Calculated properties

1. germanium diffusing by the O-Si⁴⁺-O route where SiO2 meets the Si(001) substrate (interface model A, around site 18, Si-O-Si bridging angles 144° and 154°): HSE06 defect formation energy E_form, taking the atom in crystalline silicon as the reference 2.91 eV, diffusion barrier 1.44 eV
2. Si hopping along O-Si⁴⁺-O at a Si(110)/SiO2 interface, model D (around 29: Si-O-Si 158° and 144°): HSE06 defect formation energy E_form, taking the atom in crystalline silicon as the reference 4.59 eV, energy change ΔE of the diffusion jump -1.19 eV, diffusion barrier 0.469 eV